Task: estimate the DFT-PBEsol result for Au2 Ca1 In2 Mg1 in P-3m1 (lattice parameters set to SrMgAu2In2 values).
Answer: near-Fermi-level density of states (DOS, window half-width ≈ 0.2 eV) 0.384 states/eV per atom

Q: What does DFT-HSE06 give for In1 Mn1 in P4/mmm?
A: The near-Fermi-level density of states (DOS, window half-width ≈ 0.2 eV) is 0.304 states/eV per atom, the near-E_F spin polarization is -2.16 % and the largest atomic spin magnetic moment is 4.476 Bohr magnetons.

Task: estimate the v2-sregTM result for C1 Ge4 Sn1 in I-4m2 (biaxially strained by +0.75% in the (001) plane) (remark: doubtful: the average over energy may be far from the value at the Fermi level itself, and can even change the other way).
Answer: near-Fermi-level density of states (DOS, window half-width ≈ 0.2 eV) 0.186 states/eV per atom

Task: estimate the AM05 result for Mo3 V5 in Cmmm.
Answer: near-Fermi-level density of states (DOS, window half-width ≈ 0.2 eV) 1.061 states/eV per atom

Q: What does DFT-PBEsol give for Co3 Ir1 Sc2 in R-3m?
A: The near-Fermi-level density of states (DOS, window half-width ≈ 0.2 eV) is 1.118 states/eV per atom, the Hill shear modulus is 85.31 GPa, the Young's modulus (Voigt–Reuss–Hill average) is 223.5 GPa, the elastic stiffness constant C11 is 308.3 GPa, the elastic stiffness constant C12 is 132.8 GPa and the elastic stiffness constant C13 is 137.5 GPa.

Q: What does r²SCAN+rVV10 give for Co2 Ge1 La1 P1 in I4mm?
A: The near-Fermi-level density of states (DOS, window half-width ≈ 0.2 eV) is 0.505 states/eV per atom, the near-E_F spin polarization is -2.87 % and the largest atomic spin magnetic moment is 0.903 Bohr magnetons.

Task: estimate the r²SCAN-L result for Nb1 Ru1 in Cmmm.
Answer: near-Fermi-level density of states (DOS, window half-width ≈ 0.2 eV) 1.063 states/eV per atom and mean Fermi speed 3.966 10⁵ m/s

Q: What does rMS-RPBEl give for Ti1 W3 in Ama2 (lattice parameters set to W3Mo values) (remark: doubtful)?
A: The near-Fermi-level density of states (DOS, window half-width ≈ 0.2 eV) is 0.903 states/eV per atom.

Task: estimate the optB86b-vdW result for Nb1 Pt1 Si2 in P4/nmm.
Answer: near-Fermi-level density of states (DOS, window half-width ≈ 0.2 eV) 0.511 states/eV per atom

Task: estimate the r²SCAN-L result for B4 Ca1 V1 in P6/mmm (lattice parameters set to CaNbB4 values).
Answer: near-Fermi-level density of states (DOS, window half-width ≈ 0.2 eV) 0.440 states/eV per atom

Q: What does DFT (LDA) give for B2 Ir2 La1 N1 in I4/mmm?
A: The near-Fermi-level density of states (DOS, window half-width ≈ 0.2 eV) is 0.184 states/eV per atom.

Q: What does DFT-r2SCAN give for Cd1 Hf2 in I4/mmm (lattice parameters set to Hf2Sb values)?
A: The near-Fermi-level density of states (DOS, window half-width ≈ 0.2 eV) is 0.891 states/eV per atom, the mean Fermi speed is 3.919 10⁵ m/s, the direction-averaged Drude plasma frequency is 4.585 eV, the bare in-plane plasma frequency ω_p,ab is 4.870 eV, the unscreened plasma frequency along c is 3.953 eV and the ρ_0λ averaged over transport directions is 11.28 10⁻¹⁶ Ω m².

Q: What does MS2 give for B1 InP?
A: The near-Fermi-level density of states (DOS, window half-width ≈ 0.2 eV) is 0.499 states/eV per atom and the mean Fermi speed is 7.076 10⁵ m/s.

Q: What does r²SCAN-L give for Nb1 Rh3 in Pm-3m ((110) plane strained biaxially by +3%, remaining dimensions unchanged)?
A: The near-Fermi-level density of states (DOS, window half-width ≈ 0.2 eV) is 0.667 states/eV per atom, the mean Fermi speed is 4.600 10⁵ m/s, the energy relative to the unstrained structure is 45.07 meV per atom and the half-trace of the in-plane stress tensor (compression negative) is 15.56 GPa.

Task: estimate the DFT (LDA) result for HfIr2Cu in P4/mmm.
Answer: near-Fermi-level density of states (DOS, window half-width ≈ 0.2 eV) 0.769 states/eV per atom, mean Fermi speed 3.256 10⁵ m/s, Hill shear modulus 118.9 GPa, Young's modulus (Voigt–Reuss–Hill average) 310.6 GPa, elastic stiffness constant C11 389.8 GPa and elastic stiffness constant C12 192.2 GPa

Q: What does vdW-DF3-opt2 give for As1 La2 Pd2 Si1 in P-6m2?
A: The near-Fermi-level density of states (DOS, window half-width ≈ 0.2 eV) is 0.543 states/eV per atom.

Q: What does SCAN give for Al5 Cu1 Ni2 in Pm?
A: The near-Fermi-level density of states (DOS, window half-width ≈ 0.2 eV) is 0.351 states/eV per atom.

Task: estimate the DFT-HSE06 result for Hf3 N1 Zr1 in Pm-3m.
Answer: near-Fermi-level density of states (DOS, window half-width ≈ 0.2 eV) 0.667 states/eV per atom

Task: estimate the DFT-r2SCAN result for NiAs-type NbS in P63/mmc ((10-10) plane strained biaxially by +3%, remaining dimensions unchanged).
Answer: near-Fermi-level density of states (DOS, window half-width ≈ 0.2 eV) 0.708 states/eV per atom, mean Fermi speed 5.097 10⁵ m/s, energy relative to the unstrained structure 35.56 meV per atom and half-trace of the in-plane stress tensor (compression negative) 11.37 GPa

Q: What does r²SCAN+SOC give for TiN in P-6m2?
A: The near-Fermi-level density of states (DOS, window half-width ≈ 0.2 eV) is 0.457 states/eV per atom, the largest atomic spin magnetic moment is 0.613 Bohr magnetons and the maximum absolute site-resolved orbital moment m_orb is 0.009 Bohr magnetons.

Task: estimate the DFT-r2SCAN result for Mo1 Ta4 in R-3m (+0.75% axial strain in the [11-20] direction).
Answer: near-Fermi-level density of states (DOS, window half-width ≈ 0.2 eV) 1.010 states/eV per atom, energy relative to the unstrained structure 0.529 meV per atom and axial stress under uniaxial loading (tensile positive) 1.367 GPa

Q: What does DFT (LDA) give for BaMn2Sn2 in I4/mmm?
A: The near-Fermi-level density of states (DOS, window half-width ≈ 0.2 eV) is 0.457 states/eV per atom and the largest atomic spin magnetic moment is 3.268 Bohr magnetons.

Q: What does r²SCAN+rVV10 give for Ag2 Mn1 Sn1 Te4 in I-42m?
A: The near-Fermi-level density of states (DOS, window half-width ≈ 0.2 eV) is 0.051 states/eV per atom, the near-E_F spin polarization is 14.22 % and the largest atomic spin magnetic moment is 4.477 Bohr magnetons.

Q: What does DFT-r2SCAN give for MgSn2 in C2/m (on the lattice of InSn2)?
A: The near-Fermi-level density of states (DOS, window half-width ≈ 0.2 eV) is 0.535 states/eV per atom, the mean Fermi speed is 10.05 10⁵ m/s, the direction-averaged Drude plasma frequency is 8.865 eV and the ρ_0λ averaged over transport directions is 8.202 10⁻¹⁶ Ω m².

Q: What does r²SCAN+SOC give for Te2 V1 in P-3m1 (under +1.2% shear between [1-100] and [0001]) (remark: doubtful: the cells may be in different spin or electronic states, so their differences needn't come from the stated change)?
A: The near-Fermi-level density of states (DOS, window half-width ≈ 0.2 eV) is 0.705 states/eV per atom and the largest atomic spin magnetic moment is 1.671 Bohr magnetons.

Task: estimate the DFT-PBEsol result for La3 Ru1 Zn2 in P4/mmm ((001) plane strained biaxially by -2.4%, remaining dimensions unchanged).
Answer: near-Fermi-level density of states (DOS, window half-width ≈ 0.2 eV) 1.011 states/eV per atom, energy relative to the unstrained structure 11.63 meV per atom and half-trace of the in-plane stress tensor (compression negative) -3.406 GPa

Task: estimate the MS2 result for Ga5 Ni1 Sc1 in P4/mmm.
Answer: near-Fermi-level density of states (DOS, window half-width ≈ 0.2 eV) 0.355 states/eV per atom

Q: What does MS0 give for Rh3Cu in P4/mmm?
A: The near-Fermi-level density of states (DOS, window half-width ≈ 0.2 eV) is 0.862 states/eV per atom.

Q: What does DFT-r2SCAN give for Au3 Ni1 in P4/mmm?
A: The near-Fermi-level density of states (DOS, window half-width ≈ 0.2 eV) is 0.516 states/eV per atom and the mean Fermi speed is 5.664 10⁵ m/s.

Task: estimate the LDA (VWN) result for N1 Ti4 in Pm-3m.
Answer: near-Fermi-level density of states (DOS, window half-width ≈ 0.2 eV) 0.980 states/eV per atom

Q: What does DFT-r2SCAN give for Nb2 V1 in I4/mmm?
A: The near-Fermi-level density of states (DOS, window half-width ≈ 0.2 eV) is 1.549 states/eV per atom, the mean Fermi speed is 3.984 10⁵ m/s, the direction-averaged Drude plasma frequency is 7.241 eV, the bare in-plane plasma frequency ω_p,ab is 7.598 eV, the unscreened plasma frequency along c is 6.468 eV and the ρ_0λ averaged over transport directions is 4.706 10⁻¹⁶ Ω m².

Q: What does MS2 give for Mg2 Y1 in Fd-3m?
A: The near-Fermi-level density of states (DOS, window half-width ≈ 0.2 eV) is 1.081 states/eV per atom.